rev-vdW-DF2 gives Sc(C2H4)Br2 adsorbed on Al/Sc-terminated Al3Sc(111) a max. Sc-Br bond length (adsorbate) of 2.65 angstrom, a Sc-C bond length of the adsorbed species of 2.42 angstrom, a max. C-H bond length (adsorbate) of 1.12 angstrom and an intramolecular C–C bond length of the adsorbed species of 1.53 angstrom.